Crystal	Symmetry	System	Method	Remark	Mean density of states in a window of roughly ±0.4 eV centred on EF [states/eV per atom]
C11b Cr2Al	#139	substitutional Zr impurity at the Cr site, 1 out of 18	r2SCAN-L	-	0.790
Sc7Ge2Te2	#44	neutral Ge interstitial, 33-atom host supercell	r2SCAN meta-GGA	-	0.823
Hf2ZrTaS8	P2/m	Nb substituting for Hf (site 1 of 2), 1 in 4	r2SCAN+D3(BJ)+SOC	-	0.365
ordered Hf0.25Zr0.5Ti0.25N	#119	-	GGA-PBEsol	-	0.386
Mg4Pd3Au	#166	-	HISS	-	0.284
Sr2IrZn7	#115	neutral Sr vacancy, 30-atom host supercell	r2SCAN+D3(BJ)+SOC	-	0.472
Ba3ScPb2O9	#164	neutral Pb vacancy, 30-atom host supercell	r2SCAN meta-GGA	doubtful: the cell, or its vacuum, may be too small for this result	0.504
Zr4ZnO2	#11	neutral Zr vacancy (3-fold site), 28-atom host supercell	r2SCAN+SOC	-	0.450